Task: estimate the SG4 result for Ba6Au3Cu9Zn2As10 (space group C2) (close pair) (remark: doubtful: it includes the strain energy of another functional's geometry).
Answer: defect–defect interaction energy (negative if attractive) -0.054 eV

Task: estimate the PBEsol result for B$_\text{C}$ in Sc$_4$GeC$_2$Bi (space group No. 187) (1 in 8) (remark: doubtful: the cells may differ in a second way, such as a distortion that only some of them made, so their differences needn't come from the stated change).
Answer: energy of substitution 1.6 eV

Q: What does TASK give for a (101)-oriented slab of LaYAu$_4$ (about 10 Å thick) (remark: doubtful)?
A: The DOS within ~0.2 eV of E$_F$ is 0.406 states/eV per atom.

Q: What does r2SCAN+D3(BJ) give for Se substituting for O (6-fold site) in Li7TaO6 (space group R3) (1 in 24)?
A: The energy of substitution is 4.4 eV.

Task: estimate the HSE06 result for a (10$\bar{1}$0)-oriented RuCoNi$_2$ surface (space group No. 166) (5.9 Å film).
Answer: DOS within ~0.2 eV of E$_F$ 0.263 states/eV per atom, spin polarization near E$_F$ -19.67 % and max. atomic spin moment m$_s$ 2.245 μB

Q: What does r2SCAN give for neutral C$_\text{i}$ in Ba$_3$Ta$_2$O$_7$ (space group No. 139) (24-atom cell)?
A: The maximum atomic displacement in the host lattice is 1.558 Å.

Task: estimate the HSE06 result for In$_3$AlP$_2$Sb$_2$ (space group No. 38).
Answer: formation enthalpy -0.3 eV/atom

Task: estimate the PET-MAD-S 1.6 (machine-learned potential) result for RaMg$_2$S$_3$ (space group No. 71).
Answer: polycrystalline shear modulus in the Voigt-Reuss-Hill approximation 32.78 GPa, Hill Young's modulus E$_H$ 82.56 GPa, VRH Poisson's ratio 0.259, longitudinal sound speed in the polycrystalline material 4.867 km/s, transverse wave speed c$_T$ in a polycrystalline solid 2.775 km/s and Debye temperature Θ$_D$ from the average sound velocity 317.8 K